First-principles data

compound, symmetry, case, theory, remark, result, observed
TiO2, I41/amd, "C migration by the vacancy mechanism, anatase, on O's site, paired with a vacancy of O, charge 0", r2SCAN meta-GGA, -, migration energy barrier along the [0 1 0] direction 1.99 eV; highest solute-jump saddle-point energy Esp 1.11 eV; upper bound to the energy barrier for migration in three dimensions 2.06 eV, -
monoclinic ZrO2, -, "vacancy-assisted diffusion of substitutional N on O sites, q = +1", CCSD(T) embedded in RPA+, this method missed its lab check, migration energy within the (1 0 0) plane 2.24 eV, -
Ca3Ru2O7, Cmc21, "O migration by the vacancy mechanism, path: the easiest", r2SCAN on a learned potential's paths, -, migration energy ΔEm 1.30 eV, -
monoclinic HfO2, -, "Zr hopping between interstitial positions, q = +2", RPA+ on HSE06's orbitals, this method missed its lab check, diffusion barrier along [1 0 1] 2.56 eV, -
ZnIn2SnO6, "R3, rhombohedral", "Zn hopping between interstitial positions, ion charge: 2, path: the easiest", r2SCAN on a learned potential's paths, -, migration energy ΔEm 1.38 eV, -
rock-salt MgO, "Fm-3m, cubic", "Ge hopping between interstitial positions, q = +2", HSE06 hybrid DFT, -, migration barrier in all three dimensions 1.75 eV, -
Sc2O3, -, "Sn migration by the vacancy mechanism, bixbyite, on Sc's site, paired with a vacancy of Sc, charge -2", r2SCAN meta-GGA, this method missed its lab check, migration energy for three-dimensional diffusion 2.79 eV, -
LaAlO3, R-3c, "In migration by the interstitial mechanism, rhombohedral, charge +1", HSE06 hybrid DFT, "r2SCAN's barrier changed by -0.31 eV from the smaller supercell to the larger, so it may not be converged in the cell's size", migration barrier within the (0 0 1) plane 0.94 eV, -
GaN, -, "As migration by the interstitial mechanism, wurtzite, charge +3", HSE06 hybrid DFT, this method missed its lab check, migration energy within the (0 0 1) plane 1.20 eV, -
β-Ga2O3, -, "vacancy-assisted diffusion of substitutional S on O sites, q = +2", RPA+ on HSE06's orbitals, this method missed its lab check, diffusion barrier along [0 1 0] 2.11 eV, -
wurtzite AlN, -, "Pd hopping between interstitial positions, q = 0", r2SCAN meta-GGA, this method missed its lab check, migration energy within the (0 0 1) plane 1.08 eV, -
4H-SiC, "P6_3mc, hexagonal", "Sn hopping between interstitial positions, q = 0", HSE06 hybrid DFT, "r2SCAN's barrier changed by +0.55 eV from the smaller supercell to the larger, so it may not be converged in the cell's size", migration barrier within the (0 0 1) plane 2.69 eV, -
bixbyite Y2O3, -, "Ti hopping between interstitial positions, q = +4", RPA+ on HSE06's orbitals, "r2SCAN's barrier changed by -0.51 eV from the smaller supercell to the larger, so it may not be converged in the cell's size; r2SCAN's value in the smaller cell, where this and the later corrections are taken, differs from the larger cell's by 0.52 eV; this method missed its lab check", migration energy for three-dimensional diffusion 1.86 eV, -
Al2O3, -, "Si migration by the interstitial mechanism, corundum, charge +4", RPA+ on r2SCAN's orbitals, "r2SCAN's barrier changed by +0.51 eV from the smaller supercell to the larger, so it may not be converged in the cell's size; this method missed its lab check", migration energy for three-dimensional diffusion 3.36 eV, -
zinc-blende GaP, -, "Si hopping between interstitial positions, q = +2", r2SCAN meta-GGA, -, migration energy for three-dimensional diffusion 0.99 eV, -
Dy2O3, "Ia-3, cubic", "O vacancy (V_O) diffusion, ion charge: -2, path: the easiest", HSE06 on a learned potential's paths, -, migration energy ΔEm 1.00 eV, -
In2O3, Ia-3, "Mo migration by the interstitial mechanism, bixbyite, charge +3, unpaired electrons: 3", r2SCAN meta-GGA, "At the lowest form or the saddle a carrier is only weakly bound, and spreads over much of the supercell", migration barrier in all three dimensions 2.17 eV, -
AgCuS, "Pnma, orthorhombic", "Ag vacancy (V_Ag) diffusion, ion charge: 1, path: the easiest", r2SCAN on a learned potential's paths, -, migration energy ΔEm 0.03 eV, -
MnSiO3, P21/c, "Mn migration by the interstitial mechanism, charge: 2, path: the easiest", HSE06 on a learned potential's paths, -, migration energy ΔEm 1.60 eV, -
rutile SnO2, -, "Ar hopping between interstitial positions, q = 0", HSE06 hybrid DFT, this method missed its lab check, diffusion barrier along [0 0 1] 0.21 eV, -
diamond-cubic Si, "Fd-3m, cubic", "Pt hopping between interstitial positions, q = 0", r2SCAN meta-GGA, -, migration barrier in all three dimensions 0.27 eV, -
zinc-blende InP, -, "K hopping between interstitial positions, q = +1", HSE06 hybrid DFT, -, migration energy for three-dimensional diffusion 1.29 eV, -
Bi8Se9, "R-3m, rhombohedral", "Se hopping between interstitial positions, path: the easiest", r2SCAN+rVV10 on a learned potential's paths, -, migration energy ΔEm 0.47 eV, -
ZnS, -, "Sn migration by the interstitial mechanism, zinc-blende, charge +2", r2SCAN meta-GGA, "In r2SCAN a form with the displaced host atom further from the guest, or the host further rearranged, lies up to 0.2 eV below the lowest compact form; this method missed its lab check", migration energy for three-dimensional diffusion 0.34 eV, -
SiGe, -, "C migration by the interstitial mechanism, ordered zinc-blende, charge 0", HSE06 hybrid DFT, -, migration energy for three-dimensional diffusion 0.89 eV, -
GeO2, -, "Cu migration by the interstitial mechanism, rutile, charge +1", RPA+ on r2SCAN's orbitals, this method missed its lab check, diffusion barrier along [0 0 1] 0.09 eV, -
YOF, R-3m, "Ni migration by the interstitial mechanism, rhombohedral, charge 0", r2SCAN meta-GGA, -, migration barrier within the (0 0 1) plane 0.79 eV; upper bound to the energy barrier for migration in three dimensions 1.32 eV, -
fcc Ag, "Fm-3m, cubic", vacancy-assisted diffusion of substitutional vanadium on Ag sites, r2SCAN meta-GGA, -, migration barrier in all three dimensions 0.72 eV; highest solute-jump saddle-point energy Esp 0.72 eV; diffusional activation energy 1.57 eV; formation energy ΔEf per vacancy 0.86 eV; binding energy of the solute-vacancy pair (positive when bound) 0.01 eV, "Ag (phase not stated): activation energy of diffusion = 209 kJ/mol (for V, 1012 to 1218 K, radiotracer)"
NaGaCl4, P212121, "Na migration by the interstitial mechanism, charge: 1, path: the easiest", r2SCAN+rVV10 on a learned potential's paths, -, migration energy ΔEm 0.16 eV, -
NiSi, Pnma, "Ag migration by the vacancy mechanism, orthorhombic, on Ni's site, paired with a vacancy of Ni", r2SCAN meta-GGA, -, migration barrier in all three dimensions 2.62 eV; highest solute-jump saddle-point energy Esp 1.23 eV, -
Cu3Nb2O8, "P-1, triclinic", "Cu vacancy (V_Cu) diffusion, ion charge: 2, path: the easiest", HSE06 on a learned potential's paths, -, migration energy ΔEm 0.87 eV, -
tetragonal SnO, "P4/nmm, tetragonal", "vacancy-assisted diffusion of substitutional N on O sites, q = -1", HSE06 hybrid DFT, "In r2SCAN, at the highest saddle, a mostly filled level lies 0.15 eV above the host's conduction edge, so with that method's gap the defect may not hold this charge there", migration barrier within the (0 0 1) plane 1.82 eV; highest solute-jump saddle-point energy Esp 1.82 eV, -